Calculated properties

According to DFT-PBEsol, rhombohedral Rb4PtAs2 (space group R-3m) has a DOS near E_F (about ±0.2 eV) of 0.913 states/eV per atom.

At the optB88-vdW level, tetragonal Ca2HfTiO6 (space group P4/mcc) shows a formation energy from the elements of -3.72 eV per atom.